First-principles data

amorphous InGaZnO4 of low density (5.53 g/cm³), O atom (bonded to 3 In and 1 Zn; to 3 In without the defect; 3.49 Å from the defect) at an O vacancy holding one H (charge -1; as H on metal; the missing O was bonded to 2 In and 1 Ga; nearest metals Ga at 2.0 Å, In at 2.6 Å, In at 2.9 Å, Ga at 2.9 Å and Zn at 3.3 Å) by DFT (r2SCAN) (remark: not checked against measurements; a learned potential made the glass; metals trap two of the electrons, and in HSE06 such forms are almost never as stable as charge +1; without the cell's charged background, about 0.2 eV higher per unit of positive charge; with the core hole its sign may differ) → initial-state O 1s core-level binding energy shift relative to the O average in the defect-free film -0.45 eV, initial-state chemical shift of the O 1s XPS binding energy from the same atom's defect-free value 0.32 eV